Simulation summary

Q: What does TM give for CaLa3Se4 [Cmmm]?
A: The DOS within ~0.4 eV of E_F is 0.512 states/eV per atom.

Q: What does r²SCAN give for a neutral Al vacancy (13-fold site) in RuGa2Al6 [P31m] (27-atom cell)?
A: The DOS within ~0.4 eV of E_F is 0.292 states/eV per atom.

Task: estimate the r²SCAN result for ZnB2CrO6 [R-3].
Answer: DOS within ~0.4 eV of E_F 0.195 states/eV per atom, spin polarisation of the electronic states near the Fermi level 99.17 % and largest atomic spin magnetic moment 1.891 μ_B

Q: What does HSE06 give for Ti6GaSn2 [P31m]?
A: The DOS within ~0.4 eV of E_F is 0.621 states/eV per atom.

Task: estimate the HSE06 result for RhPd3 [Pm-3m].
Answer: DOS within ~0.4 eV of E_F 1.053 states/eV per atom

Q: What does r²SCAN give for a neutral hafnium interstitial (Hf_i) in HfCuGeSi [P4/nmm] (32-atom cell)?
A: The DOS within ~0.4 eV of E_F is 0.252 states/eV per atom.

Task: estimate the HSE06 result for palladium at the platinum position (Pd_Pt) in Ca3Pt2In3 [P31m] (1 in 6).
Answer: DOS within ~0.4 eV of E_F 0.442 states/eV per atom

Q: What does mBEEF give for a neutral Ti vacancy in Hf3TiN4 [Cmmm] (32-atom cell)?
A: The DOS within ~0.4 eV of E_F is 0.296 states/eV per atom.

Task: estimate the HSEsol result for a neutral Au interstitial in Ca2Pt3AuGe4 [P-4m2] (30-atom cell).
Answer: DOS within ~0.4 eV of E_F 0.327 states/eV per atom

Task: estimate the WC result for Y3Si2 [P4/mbm].
Answer: DOS within ~0.4 eV of E_F 0.829 states/eV per atom

Task: estimate the r²SCAN result for Ti4BiN2S [P-6m2].
Answer: DOS within ~0.4 eV of E_F 0.500 states/eV per atom

Task: estimate the optB88-vdW result for a neutral vacant tin site (Va_Sn) (4-fold site) in Ba2ScPd4Sn3 [P-4m2] (30-atom cell).
Answer: DOS within ~0.4 eV of E_F 0.669 states/eV per atom